First-principles data

r²SCAN+rVV10 predicts that a surface O atom (bonded to 2 Al, and to Si of the adsorbate; 0.4 Å above the adsorbate-free surface's top heavy atom) beside intact adsorbed SiHCl3 on clean α-Al2O3(0001) surface (coverage 0.73 per nm²) (remark: at best metastable, as a reacted form is lower; a bond of the surface opens) has a shortest O–Al bond of 1.84 Å, a maximum bond distance r_max(O–Al) of 2.05 Å and an O–Si bond length to the adsorbate of 1.67 Å.